formula, space group, case, method, calculated band gap [eV]
Ga1 P2 Sb1(100) slab, "Ima2, orthorhombic", 9.6 Å slab, DFT-PBEsol, 0.0